Within a test of r2SCAN's magnetic order (no splitting calculated), triclinic Bi2MnFeO6 [P1] (remark: not an altermagnet) is found to have an average altermagnetic spin splitting (HSE06) of 0.000 eV.
Within DFT-r2SCAN, a (112) slab of tetragonal Mn4Rh2AlGe [I4mm] is found to have a surface formation energy of 1.71 J/m^2.
Within DFT-HSE06, tetragonal GaV2O4 [I41/amd] is found to have an average altermagnetic spin splitting (HSE06) of 0.191 eV.
Within r2SCAN+U, triclinic TiNb2O5 [P1] is found to have an enthalpy of formation of -2.90 eV/atom.
orthorhombic MnFeRu2 [Ama2] (double counting: fixed, bands: pbesol, kelvin: 600) was studied in PBEsol+DMFT at 600 K with a fixed double counting, where its share of the density of states projected onto magnetic ions at the poorer gap edge in dynamical mean-field theory (0 if there is no gap or a wide band sets it) equals 0.00 %.
cubic perovskite TlMnCl3 [Pm-3m] was studied in r2SCAN+U+rVV10, where its enthalpy of formation equals -1.47 eV/atom.
Within DFT-r2SCAN, tetragonal Y2MnFeCo2Si4 [P-4m2] (remark: the magnetic order is undecided) is found to have a magnetic moment per atom of 0.00 μB/atom.
Within DFT-r2SCAN, orthorhombic Sc4Si [Cmcm] is found to have a ρ of 3.03 g/cm^3, a formation energy with respect to competing phases of 107 meV atom⁻¹, an E_coh per atom of 4.48 eV/atom and a D(EF) of 0.85 per eV per atom.
Within r2SCAN+rVV10, monoclinic ScMn3P3 [Cm] is found to have an average volume per atom of 15.4 Å³ per atom.
triclinic Sb5B24O2N22Br6F [P1] was studied in diffusion Monte Carlo on cohesion (with LDA's fixed nodes), where its atomisation energy per atom calculated with diffusion QMC equals 5.95 eV/atom.
Within DFT-r2SCAN, triclinic Ag3HSe2O8 [P-1] is found to have a shear elastic modulus of 8 GPa and a Young's modulus E of 22 GPa.
Within DFT-r2SCAN, orthorhombic Nb2V5Cu3 [Pmma] is found to have a magnetic moment per atom of 0.00 μB/atom.
AlBrF4 [P21/c] was studied in DFT-r2SCAN, where its ρ equals 3.48 g/cm^3, its formation energy with respect to competing phases equals 100 meV atom⁻¹ and its E_coh per atom equals 4.09 eV/atom.
Within r2SCAN+rVV10, monoclinic Cr2IrSe5 [Pm] is found to have an enthalpy of formation of -0.60 eV/atom.
A (10-11) slab of rhombohedral Y2Mn3Ga [R-3m] was studied in DFT-r2SCAN, where its work function Φ equals 2.87 eV.
W3Te [P4/nmm] was studied in DFT-r2SCAN, where its average volume per atom equals 19.3 Å³ per atom.
Within DFT-r2SCAN, a (10-12) slab of hexagonal Hf4Ta2ReC3N2 [P63/mmc] is found to have a work function Φ of 4.27 eV.
A (211) slab of tetragonal MgGa2S4 [I-4] was studied in DFT-r2SCAN, where its surface formation energy equals 0.60 J/m^2.
trigonal InIrO [P-3] was studied in DFT-r2SCAN, where its enthalpy of formation equals -0.83 eV/atom.
Within DFT-r2SCAN, monoclinic Nb3V2Ge [C2/c] is found to have an enthalpy of formation of -0.26 eV/atom.
SrTiF6 [I4/m] was studied in DFT-HSE06, where its calculated electronic band gap equals 7.17 eV.
Within DFT-r2SCAN, trigonal Ca5VP4 [P3m1] is found to have an average volume per atom of 27.0 Å³ per atom.
rhombohedral Ba4Mo2TcO12 [R-3m] was studied in r2SCAN+U, where its average volume per atom equals 14.4 Å³ per atom.
Within DFT-r2SCAN, rhombohedral TiVN2 [R-3m] (spin-unpolarized) is found to have an enthalpy of formation of -1.56 eV/atom.
Within AMSET (on r2SCAN's bands), monoclinic TeS5 [C2] (light: 450, lifetime: 1, gap: HSE06, bands: semilocal) is found to have an electron mobility (μe) of the cell's absorber of 15.0 cm²/(V s) and a hole drift mobility in the PV cell of 29.4 cm²/(V s).
Within r2SCANh, triclinic Mg2Al4ZrSiN8 [P1] is found to have a magnetic moment per atom of 0.00 μB/atom.
monoclinic K3LiMg2Mn2Zn7P8Te [Cm] was studied in DFT-r2SCAN, where its average volume per atom equals 21.4 Å³ per atom.
GaSi2Sb [P63mc] was studied in r2SCAN+rVV10, where its magnetic moment per atom equals 0.00 μB/atom.
GaGe2Sb [I-42d] was studied in r2SCAN+rVV10, where its incompressibility equals 60 GPa.
Within DFT-r2SCAN, Fe2Rh3Si [P-3m1] is found to have an enthalpy of formation of -0.45 eV/atom.
Within DFT-HSE06, monoclinic Na2HfS3 [C2/m] is found to have a magnetic moment per atom of 0.00 μB/atom.
Within r2SCAN+rVV10, chalcopyrite MgSiN2 is found to have a ρ of 3.17 g/cm^3, a formation energy with respect to competing phases of 33 meV atom⁻¹ and an E_coh per atom of 5.45 eV/atom. Experiment gives MgSiN2 (Pna21) a density of 3.14 g/cm³ (ceramic, 300 K).